DFT results

At the PBEsol level, the $\mathrm{O_{N}}$–$\mathrm{C_{B}}$ complex in hexagonal BN (at the experimental lattice constant, q = 0, point group Cs) shows an average distance between the defect O atom and 2 neighboring B atoms of 1.396 Å and an average distance between the defect C atom and 2 neighboring N atoms of 1.404 Å.